Simulation summary

Sc2SnN (space group P63/mmc) by PET-MAD-S 1.6 (machine-learned potential) => bulk modulus 108 GPa
FeMgSc2 (space group P4/mmm) by MACE-MPA-0 (machine-learned potential) => bulk modulus 63 GPa
CdLi2S2Se2Si (space group C2) by GGA-PBEsol => bulk modulus 42 GPa
YAgAl (space group Pnma) by GGA-PBEsol => bulk modulus 85 GPa